First-principles data

compound; space group; system; functional; surface energy [J/m²]
Ti5Pd3(110) surface; P4/mmm; 4.1 Å film; PBEsol; 2.07